First-principles data

ωB97M-V/SMD//B3LYP-D4 with 12 explicit outer waters run on aqueous [Ir(NH3)6] complex with a net charge of +4, doublet state, octahedral geometry finished: summed IAO partial charge of the outer waters = 0.71 e
ωB97M-V/SMD//B3LYP-D4 with 12 explicit outer waters run on Cu(C2H3O3)(H2O)4⁺ (aq), octahedral, doublet, ligand bound by 1 alcohol OH and 1 carboxyl O, protonated at coordinated alcohol O; ligand, in any protonation state: glycolate finished: summed IAO partial charge of the outer waters = 0.37 e
ωB97M-V/SMD//B3LYP-D4 with 12 explicit outer waters run on [Al(C2H6O2)(H2O)5]³⁺(aq), octahedral, singlet, ligand bound by 1 alcohol OH, protonated at alcohol O and coordinated alcohol O; ligand, in any protonation state: ethylene glycol finished: summed IAO partial charge of the outer waters = 0.92 e
ωB97M-V/SMD//B3LYP-D4 with 12 explicit outer waters run on [Fe(NH3)5(H2O)]²⁺ in aqueous solution, octahedral, S = 2 finished: summed IAO partial charge of the outer waters = 0.23 e
ωB97M-V/SMD//B3LYP-D4 with 12 explicit outer waters run on [Ni(C3H4N2)(H2O)5]²⁺ in aqueous solution, octahedral, triplet, ligand bound by 1 ring N, protonated at ring N; ligand, in any protonation state: imidazole finished: summed IAO partial charge of the outer waters = 0.49 e
ωB97M-V/SMD//B3LYP-D4 with 12 explicit outer waters run on aqueous [Ga(C2H6O7P2)(OH)(H2O)3] complex, octahedral, singlet, ligand bound by 2 phosphoryl O, protonated at alcohol O and phosphoryl O ×2; ligand, in any protonation state: 1-hydroxyethane-1,1-diphosphonate finished: summed IAO partial charge of the outer waters = 0.14 e
ωB97M-V/SMD//B3LYP-D4 with 12 explicit outer waters run on aqueous [B(C6H5O2)(OH)2] complex, trigonal planar, singlet, ligand bound by 1 phenolic O, protonated at phenolic O; ligand, in any protonation state: catecholate finished: summed IAO partial charge of the outer waters = 0.11 e
ωB97M-V/SMD//B3LYP-D4 with 12 explicit outer waters run on VF2(OH)(H2O)3⁺ (aq), doublet state, octahedral geometry finished: summed IAO partial charge of the outer waters = 0.62 e
ωB97M-V/SMD//B3LYP-D4 with 12 explicit outer waters run on [Co(C6H4O2)(OH)(H2O)]⁻ dissolved in water, tetrahedral, quartet, ligand bound by 2 phenolic O; ligand, in any protonation state: catecholate finished: summed IAO partial charge of the outer waters = -0.34 e
ωB97M-V/SMD//B3LYP-D4 with 12 explicit outer waters run on [Cu(CO3)(H2O)]⁻ dissolved in water, linear, singlet, ligand bound by 1 O; ligand, in any protonation state: carbonate finished: summed IAO partial charge of the outer waters = -0.25 e
ωB97M-V/SMD//B3LYP-D4 with 12 explicit outer waters run on [Ru(C3H4N2)2(H2O)4]³⁺(aq), octahedral, doublet, ligand bound by 2 ring N, protonated at ring N ×2; ligand, in any protonation state: imidazole finished: summed IAO partial charge of the outer waters = 0.68 e
ωB97M-V/SMD//B3LYP-D4 with 12 explicit outer waters run on [Cr(C2H3N3)(OH)(H2O)4]²⁺ in aqueous solution, octahedral, quartet, ligand bound by 1 ring N, protonated at ring N; ligand, in any protonation state: 1,2,4-triazole finished: summed IAO partial charge of the outer waters = 0.48 e